Computed values

orthorhombic magnesium selenate in Pnma, no. 62 / DFT-r2SCAN / shear modulus 42.8 GPa / Young's modulus 106 GPa / Poisson ratio 0.23 / density 3.73 g/cm³ / hydrostatic bulk modulus 62.1 GPa / universal anisotropy index 0.30
Sr4InSn3 in Pmm2 / DFT-r2SCAN / shear modulus 24.2 GPa / Young's modulus 58.9 GPa / Poisson ratio 0.22 / density 4.83 g/cm³ / hydrostatic bulk modulus 34.8 GPa / universal anisotropy index 0.21
monoclinic GaPt6Ba2Sb in C2/m, no. 12 / DFT-r2SCAN / shear modulus 35.3 GPa / Young's modulus 94.5 GPa / Poisson ratio 0.34 / density 11.8 g/cm³ / hydrostatic bulk modulus 97.6 GPa / universal anisotropy index 0.31
MgP3O9 in Cc / DFT-r2SCAN / shear modulus 33.0 GPa / Young's modulus 77.0 GPa / Poisson ratio 0.17 / density 2.63 g/cm³ / hydrostatic bulk modulus 36.1 GPa / universal anisotropy index 0.73
monoclinic Ir4VNb3 in P2/m, no. 10 / DFT-r2SCAN / shear modulus 112 GPa / Young's modulus 294 GPa / Poisson ratio 0.32 / density 14.8 g/cm³ / hydrostatic bulk modulus 270 GPa / universal anisotropy index 0.79
YPt4Au in F-43m / DFT-r2SCAN / shear modulus 77.7 GPa / Young's modulus 205 GPa / Poisson ratio 0.32 / density 16.7 g/cm³ / hydrostatic bulk modulus 193 GPa / universal anisotropy index 0.18
LaNiAu2 in Cmcm / DFT-r2SCAN / shear modulus 35.8 GPa / Young's modulus 97.0 GPa / Poisson ratio 0.35 / density 12.5 g/cm³ / hydrostatic bulk modulus 110 GPa / universal anisotropy index 0.31
Chevrel phase Mo6InS8 / DFT-r2SCAN / shear modulus 19.9 GPa / Young's modulus 54.7 GPa / Poisson ratio 0.37 / density 5.65 g/cm³ / hydrostatic bulk modulus 70.0 GPa / universal anisotropy index 8.3
BaCa3Ni in Pm-3m / DFT-r2SCAN / shear modulus 12.4 GPa / Young's modulus 31.4 GPa / Poisson ratio 0.27 / density 2.81 g/cm³ / hydrostatic bulk modulus 22.4 GPa / universal anisotropy index 0.06
orthorhombic Ag2BaSiS4 in I222, no. 23 / DFT-r2SCAN / shear modulus 18.5 GPa / Young's modulus 48.7 GPa / Poisson ratio 0.32 / density 4.56 g/cm³ / hydrostatic bulk modulus 40.9 GPa / universal anisotropy index 0.96
InPO4·H2O in P-1 / DFT-r2SCAN / shear modulus 43.1 GPa / Young's modulus 106 GPa / Poisson ratio 0.23 / density 4.07 g/cm³ / hydrostatic bulk modulus 60.2 GPa / universal anisotropy index 1.2; vs experiment: density = 4.088 g/cm³ (triclinic, calculated from X-ray cell)
monoclinic Y5Si4 in P2_1/c, no. 14 / DFT-r2SCAN / shear modulus 44.0 GPa / Young's modulus 111 GPa / Poisson ratio 0.26 / density 4.37 g/cm³ / hydrostatic bulk modulus 74.1 GPa / universal anisotropy index 0.62; vs experiment: Y5Si4 (phase not stated): density = 4.51 g/cm³ (X-ray)
tetragonal Ga8In2Zn in P4/mmm, no. 123 / DFT-r2SCAN / shear modulus 9.1 GPa / Young's modulus 25.8 GPa / Poisson ratio 0.41 / density 6.46 g/cm³ / hydrostatic bulk modulus 46.8 GPa / universal anisotropy index 0.77
VWSe4 in P-6m2 / r²SCAN+rVV10 / shear modulus 30.9 GPa / Young's modulus 76.1 GPa / Poisson ratio 0.23 / density 7.40 g/cm³ / hydrostatic bulk modulus 36.7 GPa / universal anisotropy index 4.5
Ca6Bi3O2 in I4/mmm / r²SCAN+rVV10 / shear modulus 21.7 GPa / Young's modulus 56.7 GPa / Poisson ratio 0.31 / density 5.27 g/cm³ / hydrostatic bulk modulus 49.6 GPa / universal anisotropy index 2.1
InGa3N4 in P3m1 / DFT-r2SCAN / shear modulus 90.9 GPa / Young's modulus 233 GPa / Poisson ratio 0.28 / density 6.37 g/cm³ / hydrostatic bulk modulus 176 GPa / universal anisotropy index 0.20
monoclinic Cr5ZrP3 in P2_1/m, no. 11 / DFT-r2SCAN / shear modulus 102 GPa / Young's modulus 245 GPa / Poisson ratio 0.20 / density 6.16 g/cm³ / hydrostatic bulk modulus 136 GPa / universal anisotropy index 0.21
tetragonal AuAgY in P4/mmm, no. 123 / DFT-r2SCAN / shear modulus 35.5 GPa / Young's modulus 94.7 GPa / Poisson ratio 0.33 / density 10.4 g/cm³ / hydrostatic bulk modulus 93.7 GPa / universal anisotropy index 0.99
Sr3Cu2Si2 in C2/m / DFT-r2SCAN / shear modulus 21.5 GPa / Young's modulus 55.3 GPa / Poisson ratio 0.29 / density 4.12 g/cm³ / hydrostatic bulk modulus 42.3 GPa / universal anisotropy index 0.18
Rh8SnSb2 in Immm / DFT-r2SCAN / shear modulus 73.6 GPa / Young's modulus 196 GPa / Poisson ratio 0.33 / density 11.1 g/cm³ / hydrostatic bulk modulus 197 GPa / universal anisotropy index 0.93
cubic ordered Mg0.5Zn0.5Cu in Fm-3m, no. 225 / DFT-r2SCAN / shear modulus 40.0 GPa / Young's modulus 106 GPa / Poisson ratio 0.33 / density 6.65 g/cm³ / hydrostatic bulk modulus 102 GPa / universal anisotropy index 4.9
tetragonal CuPt2Pd3 in P4/mmm, no. 123 / DFT-r2SCAN / shear modulus 61.7 GPa / Young's modulus 168 GPa / Poisson ratio 0.36 / density 14.8 g/cm³ / hydrostatic bulk modulus 207 GPa / universal anisotropy index 1.0
orthorhombic BiSn2Au in Cmcm, no. 63 / r²SCAN+rVV10 / shear modulus 10.6 GPa / Young's modulus 30.0 GPa / Poisson ratio 0.41 / density 9.70 g/cm³ / hydrostatic bulk modulus 55.8 GPa / universal anisotropy index 14
tetragonal Ga2AuRhSr in P4/nmm, no. 129 / DFT-r2SCAN / shear modulus 32.8 GPa / Young's modulus 87.3 GPa / Poisson ratio 0.33 / density 8.67 g/cm³ / hydrostatic bulk modulus 85.7 GPa / universal anisotropy index 0.25